Calculated properties

Formula & Space group & Functional & Result \\
\hline
La2Rh3Ga & R-3m & r²SCAN & volume-specific absorption cross-section σ_abs/V of a small sphere in H₂O (400–700 nm) 12 μm²/μm³; volume-specific absorption cross-section σ_abs/V of a small sphere in H₂O (700–1350 nm) 4.3 μm²/μm³ \\
CsAlBP2O8(OH) & P21/c & r²SCAN+SOC & spin splitting ΔEVB 0.00 meV; k-linear spin-splitting coefficient of the valence band 0.00 eV Å; conduction band spin-splitting energy 0.00 meV; linear spin-splitting coefficient of the conduction band 0.00 eV Å \\
cubic HfPtCuGa & F4̄3m & r²SCAN & ħω_p 3.27 eV; vF,rms 4.59 ×10⁵ m/s; ρ0λ product 21.7 ×10⁻¹⁶ Ω m² \\
Ca2Ni3ZnAs4 & P-4m2 & r²SCAN & occupation n_3d per Ni atom 8.9; DOS-weighted average of E − EF over occupied Ni 3d states -2.06 eV; occupation n_3d per Zn atom 10; DOS-weighted average of E − EF over occupied Zn 3d states -8.02 eV; occupation n_4s per As atom 1.7; DOS-weighted average of E − EF over occupied As 4s states -11.73 eV \\
MgPd2Sb & Fm-3m & r²SCAN & G-modulus 30.7 GPa; Young's modulus of elasticity 84.7 GPa; Poisson coefficient 0.38; mass per unit volume 8.72 g/cc; B 119 GPa; elastic anisotropy (universal index) 2.8 \\
cubic RhPS & P2₁3 & r²SCAN & mean Bader atomic volume of rhodium 14.6 Å3; mean Bader atomic volume of phosphorus 14.2 Å3; mean Bader atomic volume of sulfur 16.6 Å3 \\
CdB12H12 & Cc & r²SCAN+rVV10 & calculated band-gap energy 3.8 eV \\
orthorhombic La₄Pt₃Si & Pmm2 & r²SCAN & density of states at the Fermi energy including spin-orbit interaction 0.60 per eV per atom; binding energy per atom relative to free atoms (SOC included) 5.55 eV per atom \\
orthorhombic Sc₆GaP₂ & Immm & r²SCAN & shortest Sc–P bond length 2.55 angstrom; shortest Ga–P bond length 2.72 angstrom; shortest Sc–Ga bond length 2.90 angstrom \\
rhombohedral Ra₂ScWO₆ & R3̄m & r²SCAN+U & E_f -3.1 eV per atom \\
Rb2KPbCl6 & P21/c & r²SCAN+rVV10 & total magnetic moment per atom 0.0 μB per atom \\
cubic As₅Se₈ & F4̄3m & r²SCAN+rVV10 & single-crystal elastic constant C11 44.3 GPa; single-crystal elastic constant C12 35.4 GPa; single-crystal elastic constant C44 9.7 GPa \\
Nb3MoMn8 & P1 & r²SCAN & ħω_p 1.11 eV; vF,rms 0.96 ×10⁵ m/s; ρ0λ product 41.1 ×10⁻¹⁶ Ω m²; lowest Drude plasma frequency 1.00 eV; ωp,max 1.28 eV; resistivity–mean free path product along the best axis 32.7 ×10⁻¹⁶ Ω m² \\
tetragonal ordered TiMnCoGe₀.₅Si₀.₅ & P4̄m2 & r²SCAN & single-crystal elastic constant C11 421 GPa; single-crystal elastic constant C12 136 GPa; single-crystal elastic constant C13 134 GPa; single-crystal elastic constant C33 422 GPa; single-crystal elastic constant C44 143 GPa; single-crystal elastic constant C66 146 GPa \\
rhombohedral Sc₂MoAl₃ & R3̄m & r²SCAN & shortest Mo–Al bond length 2.67 angstrom; shortest Sc–Al bond length 3.08 angstrom \\
monoclinic CsPuCl₄ & P2₁/c & r²SCAN+rVV10 shifted to the HSE06 gap & static index of refraction (electronic only) 1.68; high-frequency dielectric constant 2.81; n(589 nm) 1.70; Δn(λ → ∞) 0.044; birefringence (λ = 589 nm) 0.044; Abbe number 39 \\